Simulation summary

| Compound | Symmetry | System | Functional | Remark | E_f [eV] |
|---|---|---|---|---|---|
| ordered In0.2Ga0.4Al0.4Sb | Cm | Vac_Sb^{0} (next to 1 Ga and 3 In), 30-atom supercell, referenced to the pure elements | DFT-LDA | doubtful: it includes the strain energy of another functional's geometry | 1.95 |
| ZnCuO2 | P3m1 | Vac_O^{0} (site 1 of 6), 48-atom supercell, referenced to the pure elements | r²SCAN+D3(BJ) | - | 1.88 |
| In2GaAlAs4 | Pmm2 | neutral Al-on-Ga antisite, 32-atom cell, from the pure elements | DFT (PBEsol) | - | -0.26 |
| Na3InO2 | Pmmm | Vac_Na^{0} (12-fold site), 24-atom supercell, referenced to the pure elements | r2SCAN meta-GGA | - | 1.74 |
| WNbSe4 | P-6m2 | Nb_W^{0}, 24-atom supercell, referenced to the pure elements | rev-vdW-DF2 | doubtful: it includes the strain energy of another functional's geometry | -1.03 |
| LiNa2N3O6 | Cm | Vac_Na^{0}, 24-atom supercell, referenced to the pure elements | r2SCAN meta-GGA | doubtful: it includes the strain energy of another functional's geometry | 4.20 |
| ordered InP0.75As0.25 | Amm2 | Vac_In^{0} (next to 1 As and 3 P), 32-atom supercell, referenced to the pure elements | PW91 | doubtful: it includes the strain energy of another functional's geometry | 3.27 |
| MnAu | Pm-3m | Vac_Mn^{0}, 32-atom supercell, Au-rich conditions | DFT (PBEsol) | - | 0.82 |